Within DFT-HSE06, Ca2Rh (Pnma, #62) is found to have an E_form of -0.34 eV/atom.